DFT results

the Fe monomer on monolayer MoTe2 was studied in DFT (PBEsol) (remark: the same calculation in r2SCAN+rVV10 missed its lab check on barriers; assumes that the spin changes freely along the path), where its hopping diffusion barrier in the easiest direction equals 1.072 eV. Within rev-vdW-DF2, a single Co adatom on graphene under 1.5% of biaxial tension (remark: the same calculation in r2SCAN+rVV10 missed its lab check on barriers; functionals disagree on its spin) is found to have a hopping diffusion barrier in the easiest direction of 0.453 eV. F_1 on Rh(110) was studied in DFT (PBEsol) (remark: the same calculation in r2SCAN+rVV10 missed its lab check on barriers), where its hopping diffusion barrier in the easiest direction equals 0.159 eV and its hopping diffusion barrier in the second easiest direction equals 0.212 eV. a single Pt adatom on bare NiAl(110) was studied in rev-vdW-DF2 (remark: the same calculation in r2SCAN+rVV10 missed its lab check on barriers), where its hopping diffusion barrier in the easiest direction equals 0.487 eV. a single Ti atom adsorbed on clean RuAl(110) was studied in rev-vdW-DF2 (remark: the same calculation in r2SCAN+rVV10 missed its lab check on barriers), where its hopping diffusion barrier in the easiest direction equals 1.197 eV and its hopping diffusion barrier in the second easiest direction equals 1.278 eV. Within RPBE, a single Cu adatom on Fe(100) (remark: the same calculation in r2SCAN+rVV10 missed its lab check on barriers) is found to have a hopping diffusion barrier in the easiest direction of 0.485 eV and a barrier for exchange with a surface atom of 0.639 eV. a single Ag atom adsorbed on Al(111) at a biaxial strain of −1.5% was studied in RPBE (remark: not checked against measurements), where its hopping diffusion barrier in the easiest direction equals 0.065 eV. Within rev-vdW-DF2, one In atom adsorbed on bare β-Mo2N-type tetragonal W2N(001) (remark: the same calculation in r2SCAN+rVV10 missed its lab check on barriers; the surface is metastable, as it has a lower form) is found to have a hopping diffusion barrier in the easiest direction of 0.653 eV. Cl_1 on Pt(100) was studied in r2SCAN+rVV10 (remark: this method missed its lab check on barriers), where its hopping diffusion barrier in the easiest direction equals 0.258 eV. Mg_1 on Re(0001) was studied in RPBE (remark: the same calculation in r2SCAN+rVV10 missed its lab check on barriers), where its hopping diffusion barrier in the easiest direction equals 0.096 eV. Nb_1 on W(110) was studied in RPBE (remark: the same calculation in r2SCAN+rVV10 missed its lab check on barriers), where its hopping diffusion barrier in the easiest direction equals 0.617 eV. a single Al adatom on the bare anatase TiO2(101) surface was studied in rev-vdW-DF2 (remark: the same calculation in r2SCAN+rVV10 missed its lab check on barriers; the adatom is metastable, as it's lower once it enters or rearranges the surface; it lies within the top layers, so is no ordinary adatom), where its hopping diffusion barrier in the easiest direction equals 1.351 eV and its hopping diffusion barrier in the second easiest direction equals 1.999 eV. a single Fe adatom on H/Ru(0001) (θ_H = 1 ML in fcc hollows) was studied in RPBE (remark: the same calculation in r2SCAN+rVV10 missed its lab check on barriers), where its hopping diffusion barrier in the easiest direction equals 0.407 eV. an isolated Pb adatom on F-passivated Si(111) with one F per top-layer Si atom was studied in DFT (PBEsol) (remark: the same calculation in r2SCAN+rVV10 missed its lab check on barriers; the adatom is metastable, as it's lower once it enters or rearranges the surface; it may sink or react before it hops; an idealized termination), where its hopping diffusion barrier in the easiest direction equals 0.154 eV. Within HSE06//r2SCAN+rVV10, a single Ge atom adsorbed on clean GaN(10-10) (remark: the same calculation in r2SCAN+rVV10 missed its lab check on barriers; the adatom is metastable, as it's lower once it enters or rearranges the surface; assumes that the spin changes freely along the path) is found to have a hopping diffusion barrier in the easiest direction of 0.595 eV and a hopping diffusion barrier in the second easiest direction of 1.802 eV. Within rev-vdW-DF2, a single Cl adatom on monolayer MoSe2 (remark: the same calculation in r2SCAN+rVV10 missed its lab check on barriers) is found to have a hopping diffusion barrier in the easiest direction of 0.118 eV. Within DFT (PBEsol), a single In adatom on Cu(110) (remark: the same calculation in r2SCAN+rVV10 missed its lab check on barriers) is found to have a hopping diffusion barrier in the easiest direction of 0.215 eV, a hopping diffusion barrier in the second easiest direction of 0.725 eV and a barrier for exchange with a surface atom of 0.323 eV. Within rev-vdW-DF2, a single Au atom adsorbed on monolayer 1T-HfS2 (remark: the same calculation in r2SCAN+rVV10 missed its lab check on barriers) is found to have a hopping diffusion barrier in the easiest direction of 0.129 eV. a V monomer on Pd(111) was studied in RPBE (remark: the same calculation in r2SCAN+rVV10 missed its lab check on barriers; functionals disagree on its spin; the slab's magnetism may be an artefact), where its hopping diffusion barrier in the easiest direction equals 0.146 eV. a single Mn atom adsorbed on clean TaC(100) was studied in RPBE (remark: the same calculation in r2SCAN+rVV10 missed its lab check on barriers), where its hopping diffusion barrier in the easiest direction equals 0.175 eV. Within r2SCAN+rVV10, an isolated Mn adatom on Mo(110) under 3% biaxial tensile strain (remark: not checked against measurements) is found to have a hopping diffusion barrier in the easiest direction of 0.270 eV. a single Co adatom on Au(100) was studied in DFT (PBEsol) (remark: the same calculation in r2SCAN+rVV10 missed its lab check on barriers), where its hopping diffusion barrier in the easiest direction equals 1.135 eV and its barrier for exchange with a surface atom equals 0.284 eV. Cu_1 on Ag(100) was studied in RPBE (remark: the same calculation in r2SCAN+rVV10 missed its lab check on barriers), where its hopping diffusion barrier in the easiest direction equals 0.571 eV and its barrier for exchange with a surface atom equals 0.376 eV. an isolated Pt adatom on Ta(110) under 3% biaxial tensile strain was studied in DFT (PBEsol) (remark: not checked against measurements), where its hopping diffusion barrier in the easiest direction equals 0.712 eV.